rev-vdW-DF2 predicts that Al(C2H5)2I* → Al(C2H5)I* + C2H5* on Al-terminated θ-CuAl2(001) (remark: this method missed its lab check) has an activation barrier from the adsorbed reactant of 0.28 eV and an energy of the transition state relative to the gas-phase reactant of -1.28 eV.
RPBE//rev-vdW-DF2 gives the loss of one H atom from adsorbed N2H4 to the Ru(0001) surface, leaving NH2NH* and H* an activation barrier from the adsorbed reactant of 0.92 eV and an energy of the transition state relative to the gas-phase reactant of 0.13 eV.
rev-vdW-DF2 gives MoO2Br2* → MoO2Br* + Br* on Mo(110) precovered with 6.2 O/nm² (1.12 nm² cell) (remark: this method missed its lab check on clean surfaces' barriers; the layer rearranges into a higher form than its reference, and a lower one may exist; it may split as it lands) an activation barrier from the adsorbed reactant of 0.35 eV.
rev-vdW-DF2 predicts that the reaction Ir(EtCp)(cod)* → Ir(EtCp)* + cod* on Ir(111) precovered with 7.4 O per nm² (1.61 nm² cell, cod: 1,5-cyclooctadiene) (remark: this method missed its lab check on clean surfaces' barriers; includes a transfer of charge that depends on the cell, and is probably overstated; DFT didn't follow the whole path) has an activation barrier from the adsorbed reactant of 1.87 eV.
RPBE//rev-vdW-DF2 predicts that the reaction Si(CH3)(OC(CH3)(CHC(CH3)(O)))* → SiOC(CH3)(CHC(CH3)(O))* + CH3* on Cu(111) has an activation barrier from the adsorbed reactant of 1.18 eV.
rev-vdW-DF2 predicts that the reaction N2* → 2 N* on Rh(211) (remark: this method missed its lab check) has an activation barrier from the adsorbed reactant of 1.17 eV and an energy of the transition state relative to the gas-phase reactant of 0.34 eV.
r²SCAN+rVV10//rev-vdW-DF2 gives the reaction CH3NCHC(CH2)OH* → CH3NCHC(CH2)O* + H* on Ni-terminated δ-Ni2Si(100) (axes b < a < c) (remark: the same calculation in rev-vdW-DF2 missed its lab check) an activation barrier from the adsorbed reactant of 0.98 eV and an energy of the transition state relative to the gas-phase reactant of -1.41 eV.
optB88-vdW//rev-vdW-DF2 gives the formation of HCHO* and an adsorbed hydrogen atom from CH2OH* on silicon-terminated C49-type TiSi2(021) (Miller indices for a < c < b) (remark: the same calculation in rev-vdW-DF2 missed its lab check) an activation barrier from the adsorbed reactant of 0.71 eV.
RPBE//rev-vdW-DF2 gives splitting of chemisorbed SiCl2F into adsorbed SiClF and a chlorine adatom on Si-terminated MoSi2(112) with the tetragonal structure (remark: the saddle has no imaginary mode on a rigid slab) an activation barrier from the adsorbed reactant of 0.49 eV.